Simulation summary

Formula; Theory; Remark; Work of interfacial separation [J m⁻²]
trigonal AgScSe₂ (101̄2) with a monoclinic MoO₂ (010) overlayer; r²SCAN+rVV10; this method failed a lab check: work of separation; 0.668